r2SCAN+rVV10 gives Mg,Ta co-doped antipolar orthorhombic Pbca ZrO2 with 3.12% Mg and 6.25% Ta on the cation sites (fully relaxed, single Zr29Ta2MgO64 SQS) a mean Bader charge of Ta of 3.04 e, a mean Bader charge of Zr of 2.69 e, a mean Bader charge of Mg of 1.78 e and a mean Bader charge of O of -1.34 e.